Calculated properties

At the PBEsol (partly with r²SCAN force constants) + T-matrix and Boltzmann transport level, a Pt substitutional on Si in 4H-silicon carbide (polytype 4H, site Si_h, q = +2, carrier scattering excluded, direction-averaged) (remark: the same calculation in r2SCAN missed its lab check on dopants that give free carriers; the defect's scattering is probably a little low; from a small supercell, whose images affect the defect strongly) shows a 300 K lattice thermal conductivity at a defect density of 1E17 cm-3 of 420 W/m-K, a lattice thermal conductivity at 300 K for a defect concentration of 1 × 10¹⁸ cm⁻³ of 388 W/m-K, a lattice heat conductivity for 1 × 10¹⁹ defects per cubic centimeter at 300 K of 288 W/m-K and a lattice contribution to the thermal conductivity at 300 K with 1 × 10²⁰ defects per cm³ of 128 W/m-K.
At the HSE06 (partly with r²SCAN force constants) + T-matrix and Boltzmann transport level, a Be substitutional on Ga in indium gallium zinc oxide (space group R3m, No. 160) (ordered structure, charge state -1, phonon-carrier scattering neglected, defect concentration 1×10²⁰ cm⁻³, directionally averaged) (remark: the same calculation in r2SCAN missed its lab check on dopants that give free carriers; the defect's scattering is probably a little low; the real, disordered material conducts heat much less well) shows a κL (300 K, boundary MFP 20 nm) of 5.08 W/m-K, a κL (300 K, boundary MFP 100 nm) of 8.85 W/m-K and a κL (300 K, boundary MFP 1000 nm) of 15.1 W/m-K.